DFT results

orthorhombic PrPd2Sn4 [No. 63], (401) face by r2SCAN+rVV10 => surface energy γ 1.11 J/m2